Computed values

W2Re (Cmmm) was studied in r2SCAN (remark: without LO-TO splitting), where its highest phonon wavenumber at q = 0 (without LO–TO splitting) equals 208 cm^-1. Within PET-OMAD-S (machine-learned potential), orthorhombic W2Ag (Fmmm) (remark: without LO-TO splitting) is found to have a highest phonon wavenumber at q = 0 (without LO–TO splitting) of 182 cm^-1. trigonal Al4NP2Sb (P3m1) was studied in r2SCAN (remark: without LO-TO splitting), where its highest phonon wavenumber at q = 0 (without LO–TO splitting) equals 721 cm^-1. cubic TiRuAl2 (F-43m) was studied in PET-OMat-S (machine-learned potential) (remark: without LO-TO splitting), where its highest phonon wavenumber at q = 0 (without LO–TO splitting) equals 360 cm^-1. Within r2SCAN, Li2InGaSe4 (I-4) (+1% uniaxial strain along [001]) (remark: without LO-TO splitting) is found to have a highest phonon wavenumber at q = 0 (without LO–TO splitting) of 353 cm^-1. trigonal B3As2Sb (P3m1) was studied in r2SCAN (remark: without LO-TO splitting), where its highest phonon wavenumber at q = 0 (without LO–TO splitting) equals 697 cm^-1. hexagonal IrRh (P-6m2) was studied in HISS (remark: without LO-TO splitting), where its highest phonon wavenumber at q = 0 (without LO–TO splitting) equals 188 cm^-1. tetragonal LaLuCu2O2Te2 (P4mm) (using the LaLuCu2O2Se2 cell parameters) was studied in MACE-MPA-0+D3(BJ) (machine-learned potential) (remark: without LO-TO splitting), where its highest phonon wavenumber at q = 0 (without LO–TO splitting) equals 451 cm^-1. Within MACE-MPA-0 (machine-learned potential), monoclinic Pt2P3N (P2_1) (under uniaxial strain of -4.5% in the [010] direction) (remark: without LO-TO splitting) is found to have a highest phonon wavenumber at q = 0 (without LO–TO splitting) of 590 cm^-1. Within r2SCAN, KBrF2 (R-3m) (remark: without LO-TO splitting) is found to have a highest phonon wavenumber at q = 0 (without LO–TO splitting) of 458 cm^-1. Within PET-OMAD-S+D3(BJ) (machine-learned potential), trigonal Sn3S2Se4 (P-3m1) (remark: doubtful: it relaxed to a cell whose proportions differ from the given one's by over 8%; without LO-TO splitting) is found to have a highest phonon wavenumber at q = 0 (without LO–TO splitting) of 315 cm^-1. Within r2SCAN, monoclinic K2LaYO4 (P2/m) (remark: without LO-TO splitting) is found to have a highest phonon wavenumber at q = 0 (without LO–TO splitting) of 487 cm^-1.